At the MS0 level, KRb2VO4 in I-42m (at 2.5 GPa) shows a calculated smallest valence-to-conduction band gap at the same k-point of 4.394 eV.
At the HSE12s level, AlInPSb in Pmm2 (on the lattice of InGaPSb) shows a calculated smallest valence-to-conduction band gap at the same k-point of 0.927 eV.